Simulation summary

compound	symmetry	functional	plasma frequency ωp [eV]	√⟨v_F²⟩ [×10⁵ m/s]	ρλ [×10⁻¹⁶ Ω m²]	minimum plasma frequency [eV]	ħω_p (max) [eV]	electrical resistivity times electron mean free path (ρ·λ) for transport along the best axis [×10⁻¹⁶ Ω m²]
Au2La3	C2/m	DFT-r2SCAN	3.06	3.32	18.4	2.63	3.31	16.4
Sc2Nb2C3	C2/m	DFT-r2SCAN	3.61	4.57	18.2	2.68	4.15	13.8